DFT results

GeSi2N4 (Imma), -1.6% biaxial strain in the (001) plane by HSE06@PBE → calculated electronic band gap 3.2 eV
wurtzite beryllium monosulfide by PBE → C33 213.5 GPa, C44 55.18 GPa